DFT results

interstitial H near the a-SiO2/a-InGaZnO4 interface in structure model 2, distance to interface 2 = 5.1 Å, in a-InGaZnO4, CN(O) = 1 at q = +1, CN(Ga) = 1 at q = -1
functional: HISS
remark: one site in one model; one charge is only metastable; the same calculation in HSE06 missed its lab check
transition level above valence band of amorphous InGaZnO4 (+1/-1): 4.40 eV

extra O atom at an interstitial site near the amorphous Al2O3/amorphous InGaZnO4 interface, z = 2.3 Å into a-InGaZnO4 (z = 0 at interface 1), nearest bonded atoms 2 O at q = +2, 2 Ga and 1 Zn at q = -2
functional: r2SCAN
remark: one site in one model; the glass itself may hold the carrier; includes a wider rearrangement of the stack; the defect moves or rebonds away from this site; not converged with the cell's size; the same calculation in HSE06 missed its lab check
transition level above valence band of amorphous InGaZnO4 (0/-2): 0.79 eV